Simulation summary

According to PET-MAD-S 1.6 (machine-learned potential), cubic perovskite AlLaO₃ (+1.12% shear strain between [001] and [110]) has an elastic strain energy of 0.732 meV per atom and a stress in shear of 1.892 GPa.

According to PET-OMat-S (machine-learned potential), SnTiBa₂O₆ in P4/mmm, tetragonal (-0.8% biaxial strain in the (100) plane) has an elastic strain energy of 1.657 meV per atom and an average in-plane stress (σxx + σyy)/2 (tensile > 0) of -2.422 GPa.

According to CHGNet 0.3.0 (machine-learned potential), GaAl₅As₄Sb₂ in P1, triclinic (-1% biaxial strain in the (100) plane) has an elastic strain energy of 0.720 meV per atom and an average in-plane stress (σxx + σyy)/2 (tensile > 0) of -0.413 GPa.

According to PET-OMat-S (machine-learned potential), NbHfN₂ in P6̄m2, hexagonal (+1.5% biaxial strain in the (0001) plane) has an elastic strain energy of 8.754 meV per atom and an average in-plane stress (σxx + σyy)/2 (tensile > 0) of 8.118 GPa.

At the GGA-PBEsol level, BCT-ZnO (-1.5% uniaxial strain along [100]) shows an elastic strain energy of 0.577 meV per atom and a σ (uniaxial, tension positive) of -0.996 GPa.

According to GGA-PBEsol, Hf₂BaO₅ in C2/m, monoclinic (+2.25% uniaxial strain along [010]) has an elastic strain energy of 5.414 meV per atom and a σ (uniaxial, tension positive) of 5.362 GPa.

According to GGA-PBEsol, ordered Sn₀.₃₇₅Si₀.₁₂₅Ge₀.₅ in P3m1, trigonal (-3.6% biaxial strain in the (11-20) plane, other dimensions held) has an elastic strain energy of 33.55 meV per atom and an average in-plane stress (σxx + σyy)/2 (tensile > 0) of -5.647 GPa.

According to Stillinger-Weber (force field), ordered ZnS₀.₈₇₅Te₀.₁₂₅ in P3m1, trigonal (+2.4% uniaxial strain along [11-20], other dimensions held) has an elastic strain energy of 6.339 meV per atom and a σ (uniaxial, tension positive) of 3.959 GPa.

At the GGA-PBEsol level, VTi₂HfO₈ in P4̄m2, tetragonal (+3.6% biaxial strain in the (001) plane, other dimensions held) (remark: doubtful) shows an elastic strain energy of 40.13 meV per atom.

At the GGA-PBEsol level, ordered Si₀.₅Ge₀.₅ in Cm, monoclinic (+2.4% biaxial strain in the (001) plane) (remark: doubtful) shows an elastic strain energy of 12.32 meV per atom.

At the MACE-MPA-0 (machine-learned potential) level, GdH3O3 in P63/m (+0.5% biaxial strain in the (0001) plane) shows an elastic strain energy of 0.106 meV per atom and an average in-plane stress (σxx + σyy)/2 (tensile > 0) of 0.396 GPa.

At the PET-MAD-S 1.6+D3(BJ) (machine-learned potential) level, SnPtS4 in C2/m (+3% biaxial strain in the (001) plane) shows an elastic strain energy of 11.95 meV per atom and an average in-plane stress (σxx + σyy)/2 (tensile > 0) of 2.848 GPa.

At the MACE-MPA-0 (machine-learned potential) level, Zn₂MgCd₃O₆ in P31m, trigonal (-1% uniaxial strain along [11-20]) shows an elastic strain energy of 0.372 meV per atom and a σ (uniaxial, tension positive) of -0.815 GPa.

At the SevenNet-0 (machine-learned potential) level, SnTa₃S₆ in P6₃/mcm, hexagonal (+2% biaxial strain in the (11-20) plane, other dimensions held) shows an elastic strain energy of 7.618 meV per atom and an average in-plane stress (σxx + σyy)/2 (tensile > 0) of 2.669 GPa.

At the PET-MAD-S 1.6+D3(BJ) (machine-learned potential) level, In₂GeSiO₇ in Cm, monoclinic (-2.25% biaxial strain in the (001) plane, other dimensions held) shows an elastic strain energy of 11.82 meV per atom and an average in-plane stress (σxx + σyy)/2 (tensile > 0) of -6.827 GPa.

According to PET-OMat-S (machine-learned potential), Mn2FeTe3 in R32 (-2.25% biaxial strain in the (0001) plane, other dimensions held) has an elastic strain energy of 7.286 meV per atom and an average in-plane stress (σxx + σyy)/2 (tensile > 0) of -2.521 GPa.

According to PET-OMat-S (machine-learned potential), a sheet of TiSnS3Se (+3% biaxial strain in its plane) has an elastic strain energy of 14.28 meV per atom and an average in-plane stress (tensile positive) of 1.779 N/m.

According to PET-MAD-S 1.6 (machine-learned potential), laffittite (HgAgAsS₃) (-4.5% biaxial strain in the (001) plane, other dimensions held) has an elastic strain energy of 28.71 meV per atom and an average in-plane stress (σxx + σyy)/2 (tensile > 0) of -4.993 GPa.

According to MACE-MPA-0 (machine-learned potential), CoFeB₂ in Pmc2₁, orthorhombic (+2.4% uniaxial strain along [001], other dimensions held) has an elastic strain energy of 5.086 meV per atom and a σ (uniaxial, tension positive) of 8.481 GPa.

At the HSEsol level, Zn2HfSnN4 in Pc (+1.5% uniaxial strain along [010]) (remark: doubtful: it includes the strain energy of another functional's geometry) shows an elastic strain energy of 4.519 meV per atom.

According to SevenNet-0 (machine-learned potential), brookite TiO₂ (-1.5% biaxial strain in the (100) plane) has an elastic strain energy of 3.668 meV per atom and an average in-plane stress (σxx + σyy)/2 (tensile > 0) of -3.592 GPa.

At the WC level, PdCs₂I₆ in I4/mmm, tetragonal (-0.5% biaxial strain in the (001) plane) shows an elastic strain energy of 0.252 meV per atom and an average in-plane stress (σxx + σyy)/2 (tensile > 0) of -0.176 GPa.

At the PET-MAD-S 1.6+D3(BJ) (machine-learned potential) level, ordered SnS₁.₅Se₀.₅ in P3m1, trigonal (-3.6% biaxial strain in the (0001) plane) shows an elastic strain energy of 32.21 meV per atom and an average in-plane stress (σxx + σyy)/2 (tensile > 0) of -6.332 GPa.

At the GGA-PBEsol level, rocksalt LiH (+2% biaxial strain in the (001) plane, other dimensions held) shows an elastic strain energy of 1.315 meV per atom and an average in-plane stress (σxx + σyy)/2 (tensile > 0) of 1.845 GPa.

At the PET-OMAD-S (machine-learned potential) level, CuBa₂Tl₂O₆ in I4/mmm, tetragonal (+3% biaxial strain in the (100) plane) shows an elastic strain energy of 11.64 meV per atom and an average in-plane stress (σxx + σyy)/2 (tensile > 0) of 3.896 GPa.

According to GGA-PBE, ordered Sc₀.₆In₀.₄N in I4/mmm, tetragonal (+1% biaxial strain in the (001) plane) has an elastic strain energy of 2.389 meV per atom and an average in-plane stress (σxx + σyy)/2 (tensile > 0) of 3.095 GPa.

According to MACE-MPA-0 (machine-learned potential), pyrite-type MgTe₂ in Pa3̄, cubic (+3% biaxial strain in the (111) plane) has an elastic strain energy of 11.07 meV per atom and an average in-plane stress (σxx + σyy)/2 (tensile > 0) of 1.873 GPa.

At the PET-MAD-S 1.6 (machine-learned potential) level, HfZrSi2O8 in I-4m2 (+1.2% uniaxial strain along [100]) shows an elastic strain energy of 1.773 meV per atom and a σ (uniaxial, tension positive) of 4.267 GPa.

According to r²SCAN, alpha-CsCl in Pm-3m (-1.5% biaxial strain in the (111) plane) has an elastic strain energy of 2.086 meV per atom and an average in-plane stress (σxx + σyy)/2 (tensile > 0) of -0.541 GPa.

According to GFN1-xTB (tight binding), Bi2Te2Se in R-3m (-3% biaxial strain in the (0001) plane, other dimensions held) has an elastic strain energy of 25.06 meV per atom and an average in-plane stress (σxx + σyy)/2 (tensile > 0) of -5.102 GPa.

According to PET-MAD-S 1.6 (machine-learned potential), NbHfO₄ in P4̄m2, tetragonal (+1% biaxial strain in the (001) plane) has an elastic strain energy of 3.897 meV per atom and an average in-plane stress (σxx + σyy)/2 (tensile > 0) of 5.739 GPa.

According to GGA-PBE, ZrPbSc₂O₆ in Pmn2₁, orthorhombic (+4.5% uniaxial strain along [100], other dimensions held) (remark: doubtful) has an elastic strain energy of 14.15 meV per atom.